Computed values

* monoclinic HfO2 (P21/c), Mg on Hf's site next to Nb on Hf's site, charge -2, spin 1/2, about C1 symmetry, nucleus: O with 1 Nb at 1.92 Å, 1 Mg at 2.05 Å and 1 Hf at 2.08 Å, 1.92 Å from the atom with the most spin: DD-PBE0 on HSE06 geometries a_iso(¹⁷O) 3.31 MHz, ¹⁷O dipolar hyperfine coupling T (A∥ = a_iso + 2T) -6.00 MHz, eQV_zz/h at the ¹⁷O nucleus 2.02 MHz, Voronoi atomic spin population ρ 0.031 electrons
* α-cristobalite SiO2(101) with 4.9 single silanols per nm², band of the O-H stretch of hydrogen-bonded OH bonded to Si (one mode per cell) at the reacting site after the step O-SiMe3* + WF6 → O-WF5* + SiMe3F (earlier: SiMe3(NMe2) binds at O-H and loses NMe2 as HNMe2), 1.6 nm² cell: r2SCAN+rVV10 (remark: the product may have lower forms) average length of the bonds undergoing the stretching vibration 0.963 Å, interatomic force constant along the bond axis, from the Cartesian Hessian 48.9 eV/Å², hydrogen-bonding distance r(H···F) 1.98 Å